crystal; symmetry; method; incompressibility [GPa]; lab value
SrZnSbF; P4/nmm; PET-OMAD-S (machine-learned potential); 48; -
BaO; P63/mmc; PBEsol; 63; BaO (rock salt, Fm-3m): bulk modulus = 72 GPa (280 K, adiabatic, Hill average of single-crystal constants, ultrasonic pulse)